DFT results

Formula; Case; Method; Remark; Energy gain on adsorption of an isolated atom, E(slab) + E(free atom) − E(adatom/slab) [eV]
single Rh adatom on TiN(111), with a full layer of O in the places of the next N, and H on one O in three; unreacted with the surface; DFT-PBEsol; "the same calculation in r2SCAN+rVV10 missed its lab check; rests on an intact structure that is metastable against reacting with the surface; an idealized termination"; 2.51